Simulation summary

According to rev-vdW-DF2, the band of the rock of CH3 bonded to Si (mixed with the antisymmetric Si-C stretch of CH3 bonded to Si; the 2nd highest in wavenumber of 3 such; 2 modes per cell) at the reacting site before the step O-SiMe3* + SiCl4 → O-SiCl3* + SiMe3Cl (earlier: SiMe3(NMe2) binds at O-H and loses NMe2 as HNMe2) on α-cristobalite SiO2(101) with 4.9 single silanols per nm² (1.6 nm² cell) (remark: not checked against measurements) has an integrated IR absorption intensity per cell, polarised along the surface normal of 0.3 km/mol.